Computed values

Calculations on RhPt5 in Cmmm (+1.5% biaxial strain in the (010) plane) with r²SCAN yield a N(E) within ~0.2 eV of EF of 1.812 states/eV per atom, an E_strained − E_unstrained of 5.558 meV atom⁻¹ and a mean in-plane stress (negative in compression) of 3.769 GPa.
Calculations on Al4 As1 Sb3 in R-3m (P = 6 GPa) with r2SCAN+SOC yield a N(E) within ~0.2 eV of EF of 0.367 states/eV per atom.
Calculations on ZrNbSe4 in I-4m2 with LDA (VWN) yield a N(E) within ~0.2 eV of EF of 0.395 states/eV per atom.
Calculations on Hf1 N4 Ta1 Ti2 in I4/mmm with GGA-PBEsol yield a N(E) within ~0.2 eV of EF of 0.419 states/eV per atom, a shear modulus (VRH average) of 181.2 GPa, a polycrystalline Young's modulus (Hill) of 454.6 GPa, an elastic stiffness coefficient c11 of 674.2 GPa, an elastic stiffness coefficient c12 of 127.9 GPa and an elastic stiffness coefficient c13 of 119.9 GPa.
With HSE, we obtain for Ge2 Mo1 Si2 Ti1 in C2 a N(E) within ~0.2 eV of EF of 0.225 states/eV per atom.
Calculations on Al1 Ba1 Ge2 In1 in P3m1 with HSE yield a N(E) within ~0.2 eV of EF of 0.050 states/eV per atom.
With vdW-DF-cx, we obtain for C3 Ti2 Zr2 in R-3m a N(E) within ~0.2 eV of EF of 0.664 states/eV per atom.
Calculations on Ag2 Au1 Ni1 in R3m with GGA-PBEsol yield a N(E) within ~0.2 eV of EF of 0.624 states/eV per atom, an average Fermi velocity of 5.014 10⁵ m/s, a spin polarization ratio near the Fermi energy of -32.12 % and a maximum spin magnetic moment on a single atom of 0.302 μB.
With LAK, we obtain for MgTi2Zr in P4mm a N(E) within ~0.2 eV of EF of 0.824 states/eV per atom.
Calculations on MgScZr2 in Pmm2 with GGA-PBEsol yield a N(E) within ~0.2 eV of EF of 1.022 states/eV per atom, an average Fermi velocity of 2.233 10⁵ m/s, a shear modulus (VRH average) of 33.68 GPa, a polycrystalline Young's modulus (Hill) of 86.33 GPa, an intraband plasma frequency ωp (isotropic average) of 2.794 eV and a direction-averaged ρλ of 17.62 10⁻¹⁶ Ω m².
Calculations on Au1 La1 Sb1 in P3m1 with BEEF-vdW yield a N(E) within ~0.2 eV of EF of 0.670 states/eV per atom, an average Fermi velocity of 3.518 10⁵ m/s, an intraband plasma frequency ωp (isotropic average) of 3.077 eV, a bare in-plane plasma frequency ωp,ab of 2.928 eV, an intraband plasma frequency ωp (E ∥ c) of 3.355 eV and a direction-averaged ρλ of 20.82 10⁻¹⁶ Ω m².
Calculations on vanadium monoxide in P4/nmm (+1.5% shear, axes [100] and [001]) with HSEsol yield a N(E) within ~0.2 eV of EF of 0.426 states/eV per atom, an average Fermi velocity of 4.215 10⁵ m/s, an E_strained − E_unstrained of -3.118 meV atom⁻¹ and a σ_shear of -7.449 GPa.